Calculated properties

## monoclinic As<sub>2</sub>SeTe<sub>2</sub> (P2<sub>1</sub>), temperature: 300
derived from AMSET without the carriers' screening of phonons (r2SCAN's bands fitted to HSE06's, with spin-orbit coupling), and from the phonons' Boltzmann equation (r2SCAN+rVV10) results
peak n-type ZT at 600 K with the lattice thermal conductivity scaled from 300 K: 2.01